First-principles data

monoclinic CuNi₃Sn₂Sb (Cm), neutral missing copper atom, 35 atoms per supercell, pure elements as reference by DFT (r2SCAN) => E_form 0.48 eV
tetragonal CrPt₆Sb (P4/mmm) by HISS => DOS within ~0.4 eV of E_F 0.239 states/eV per atom, DOS spin polarization near E_F -30.02 %, maximum spin magnetic moment on a single atom 3.486 μB
NaHF2 (Pnnm), (001) surface, 6.9 Å film by DFT (LDA) (remark: doubtful: it includes the strain energy of another functional's geometry) => surface energy 0.53 J m-2
BaPt2Al2 (P4/nmm), (100) surface, 11.1 Å film by hybrid DFT (HSE06) => DOS within ~0.2 eV of E_F 0.418 states/eV per atom